DFT results

FePt₆Ni in P4/mmm, tetragonal, +4.5% biaxial strain parallel to (001)
functional: PBEsol+DMFT
theoretical energy gap: 0.0 eV